Computed values

r2SCAN meta-GGA run on amorphous In-Ga oxide (In:Ga = 1:1), In atom (bonded to 5 O; 3.81 Å from the defect) at interstitial H (charge -1; as a hydroxyl; nearest metals In at 2.4 Å, Ga at 2.4 Å, Ga at 2.5 Å, Ga at 2.8 Å and Ga at 3.1 Å) (remark: such values missed their lab check, which had only other elements; a learned potential made the glass; it may ionize in a larger cell; metals trap two of the electrons, and in HSE06 such forms are almost never as stable as charge +1) finished: indium-115 quadrupolar coupling C_Q = 141 MHz, asymmetry η_Q of the quadrupole coupling tensor = 0.75
a collision-limit estimate on PBE0-D3(BJ) run on gas-phase reaction TaCl4(Me-amd) → TaCl3(Me-amd) + Cl, Me-amd: N,N'-dimethylacetamidinato (remark: not checked against measurements) finished: log10 of an upper bound on the high-pressure rate constant in s⁻¹ at 200 °C = -23.7, log10 of an upper bound on the high-pressure rate constant in s⁻¹ at 300 °C = -16.6, log10 of an upper bound on the high-pressure rate constant in s⁻¹ at 400 °C = -11.6
r²SCAN+rVV10 run on OH-terminated α-cristobalite SiO2(101) bearing 4.9 single Si–OH groups per square nanometer, C atom (in a molecule with no bond to the surface; bonded to 3 H and C; one of 6 alike) of intact adsorbed Mo(NtBu)2(NMe2)2, at a coverage of 0.61/nm² finished: interatomic distance between bonded C and H atoms = 1.09 Å, C-C bond distance = 1.53 Å, height h above the top non-H atom of the adsorbate-free slab = 4.2 Å
r2SCAN meta-GGA run on Si(111), with one H on each top Si atom, then modified (added H: 3.5 per nm²), recoil ejection of H from the surface, kick along the outward normal to the H atom, which has 1 H-Si bond to the surface and is outermost, 1.15 nm² cell at 0 K (remark: this method missed its lab check on differences between elements' cohesive energies) finished: energy to remove a neutral H atom to infinity without relaxation = 3.64 eV
optB88-vdW//rev-vdW-DF2 run on surface reaction MoF5(ads) + Si(ads) → MoF4(ads) + SiF(ads) on Mo(110) bearing 10.7 preadsorbed Si per nm², surface cell area 1.12 nm² (remark: the same calculation in rev-vdW-DF2 missed its lab check on clean surfaces' barriers; a ligand has nearly left the adsorbed molecule; an adsorbed state may be short-lived; the surface itself rearranges; the path may rise further; only an estimate, as no saddle converged) finished: E_act vs. separately adsorbed reactants = 1.13 eV
HSE06 on r²SCAN geometries run on amorphous Ga-Zn mixed oxide with a molar Ga-to-Zn ratio of 5:1, O atom (bonded to 2 Ga and 2 Zn; 3.68 Å from the defect) at interstitial H (charge -1; as a hydroxyl; nearest metals Ga at 2.3 Å, Ga at 2.6 Å, Ga at 2.7 Å, Zn at 3.0 Å and Ga at 3.2 Å) (remark: such values missed their lab check; a learned potential made the glass; metals trap two of the electrons; includes a lasting rearrangement of the glass) finished: ¹⁷O quadrupolar coupling constant C_Q = -3.23 MHz
r²SCAN ΔSCF on r²SCAN+rVV10 geometries run on Si0.5Ge0.5(100), with OH on each dimer's Si and H on its Ge, on alternate sides of the row, surface Si atom (bonded to O and Ge, and to F and Cl of the adsorbate; 0.5 Å above the adsorbate-free surface's top heavy atom) beside reacted ClF3 (split into Cl (on Si) and 3 × F (on Si)), coverage 0.82 per nm² (remark: one random arrangement of the alloy; other products may be lower) finished: Si 2p3/2 BE (vs. E_vac of the adsorbate-free surface, one-point calibration to experiment) = 106.94 eV, Si 2p3/2 binding energy shift relative to the substrate peak = 3.31 eV, ΔBE_initial(Si 2p3/2) vs. substrate peak = 1.82 eV, final-state component of the Si 2p3/2 CLS (referenced to the substrate line) = 1.49 eV
r2SCAN meta-GGA run on sodium interstitial close to the amorphous Al2O3/amorphous InGaZnO4 interface, 1.6 Å into the amorphous InGaZnO4 from interface 1, bonded to 4 O at charge +1, Fermi level at the VBM of amorphous InGaZnO4, against bcc Na (remark: one site in one model; not checked against measurements) finished: ΔH_f (q = +1) = -3.49 eV
r²SCAN+rVV10 run on lone Al adatom on 1.5% biaxially compressed Ag(111) (remark: this method missed its lab check on metal adatoms) finished: energy change on adsorbing an isolated atom on the surface (negative if bound) = -2.603 eV
rev-vdW-DF2 run on CO2/Ni2Al3(10-11) (Al-terminated) finished: ΔE_ZPE,ads = 0 eV, sum of net atomic Bader charges over the adsorbate = -1.82 e, adsorption-induced work function shift Δφ for a surface area of 1.21 nm² per adsorbate = 0.44 eV, largest harmonic frequency of the adsorbed species = 1254 1/cm
HISS run on C (space group Fd-3m), Be on C's site next to O on C's site, net spin 1 μB at charge -1 and 0 μB at charge -2 (remark: such values missed their lab check) finished: vertical emission energy for radiative electron capture at charge state -1 = 0.67 eV, vertical absorption energy for exciting an electron from the defect at charge -2 to the conduction band = 1.22 eV, vertical emission energy for radiative hole capture at charge state -2 = 4.80 eV, vertical optical ionization energy, hole to the valence band, initial charge state -1 = 5.35 eV
rev-vdW-DF2 run on Cl adatom on Si-terminated CoSi2(111) at an Cl precoverage of 9.9 nm⁻², surface cell area 1.12 nm² (remark: this method missed its lab check on clean surfaces; the surface itself rearranges; the layer rearranges into a lower form than its reference; the layer has a lower arrangement that the search missed; may include a further rebuilding of the surface) finished: binding energy to the surface (negative if bound) = -2.54 eV